{"formula": "SrBi2Al2O7", "sg": "R32", "case": "Pb substituting for Bi, 1 in 8", "xc": "DFT-LDA", "theoretical widest gap near the Fermi level [eV]": 2.746, "theoretical gap between filled and empty levels [eV]": 0.320}
{"formula": "WCuO₃F₂", "sg": "P2₁/m", "case": "substitutional nickel on the copper site, 1-in-4 replacement", "xc": "GGA-PBEsol", "remark": "doubtful", "theoretical widest gap near the Fermi level [eV]": 0.598}
{"formula": "NaAcFeH₆ (sodium actinium iron hydride)", "sg": "P3m1", "xc": "revTPSS", "theoretical widest gap near the Fermi level [eV]": 0.981, "theoretical gap between filled and empty levels [eV]": 0.981}
{"formula": "Ba₂SrCl₆ (barium strontium chloride)", "sg": "Immm", "xc": "GGA-PBEsol", "theoretical widest gap near the Fermi level [eV]": 5.386, "theoretical gap between filled and empty levels [eV]": 5.386}
{"formula": "MgCdZn2O4", "sg": "I-4", "xc": "HSE", "theoretical widest gap near the Fermi level [eV]": 2.482, "theoretical gap between filled and empty levels [eV]": 2.482}
{"formula": "Sn₂GeS₂Se₄", "sg": "C2/m", "case": "substitutional bismuth on the tin site, 1-in-6 replacement", "xc": "RS-DDH", "theoretical widest gap near the Fermi level [eV]": 0.357, "theoretical gap between filled and empty levels [eV]": 0.000}
{"formula": "Ca2PtO4", "sg": "Pbam", "case": "neutral O vacancy (next to 4 Ca and 1 Pt), 28-atom cell", "xc": "r²SCAN0", "theoretical widest gap near the Fermi level [eV]": 3.264, "theoretical gap between filled and empty levels [eV]": 3.264}
{"formula": "Li₉NS₃", "sg": "Pm3̄m", "xc": "TM", "theoretical widest gap near the Fermi level [eV]": 2.463, "theoretical gap between filled and empty levels [eV]": 2.463}
{"formula": "Sr2CrN3", "sg": "P-1", "xc": "optPBE-vdW", "remark": "doubtful", "theoretical widest gap near the Fermi level [eV]": 0.847}
{"formula": "RbAgPtF6", "sg": "P312", "xc": "DD-r²SCANH", "theoretical widest gap near the Fermi level [eV]": 7.221, "theoretical gap between filled and empty levels [eV]": 7.221}
{"formula": "Ag₂HPO₄", "sg": "P3₁12", "xc": "HSE", "theoretical widest gap near the Fermi level [eV]": 2.959, "theoretical gap between filled and empty levels [eV]": 2.959}
{"formula": "Pb2ZrTiO6", "sg": "Cm", "case": "neutral O vacancy (next to 1 Pb, 1 Ti and 1 Zr), 40-atom cell", "xc": "TASK", "remark": "doubtful", "theoretical widest gap near the Fermi level [eV]": 1.876}